First-principles data

* rhombohedral Ru-Mn compound Ru₄Mn₃ (R3), at p = 10 GPa: DFT-PBE calculated energy gap 0.0 eV
* monoclinic BiGa₂AlN₄ (bismuth gallium aluminum nitride) (Pm): DFT-PBE calculated energy gap 0.0 eV
* orthorhombic TaNbO₅ (tantalum niobium oxide) (Pmm2), uniaxially strained by +0.5% along [001]: DFT-PBE calculated energy gap 1.5 eV
* orthorhombic Al₂GaPAs₂ (Imm2): TPSS calculated energy gap 1.6 eV
* tetragonal Zr₂HfSiO₈ (I4̄2m): optB88-vdW calculated energy gap 4.0 eV
* monoclinic Zn₅MgS₃Se₃ (Pm): DFT-PBE calculated energy gap 1.5 eV
* ScGaO3 (R32), R32 order with 75% unlike pairs: DFT-PBEsol calculated energy gap 3.8 eV
* trigonal Ni-Al compound NiAl₂ (P3̄m1), uniaxially strained by -0.8% along [0001]: PW91 calculated energy gap 0.0 eV